Simulation summary

HfNbMo₂Co₄Si₄ (Pm) by GGA-PBE -> alloy formation enthalpy from the Pmn21 parent compounds NbMoCo₂Si₂ and HfMoCo₂Si₂ -0.741 meV atom⁻¹